Simulation summary

FeCr2Te4 (space group C2/m) / DFT-PBEsol / mean current spin polarization ⟨P⟩ (e-ph scattering only): 0.00 % / largest phonon-limited transport spin polarisation along any direction: 21 % / magnitude of the average transport spin polarization (electron–phonon scattering only): 0.00 % / ρph(300 K) along the most conductive axis: 68.59 μΩ·cm
Ni3Cu (space group Pm-3m) / DFT-PBEsol / mean current spin polarization ⟨P⟩ (e-ph scattering only): 72 % / largest phonon-limited transport spin polarisation along any direction: 72 % / magnitude of the average transport spin polarization (electron–phonon scattering only): 72 % / ρph(300 K) along the most conductive axis: 2.35 μΩ·cm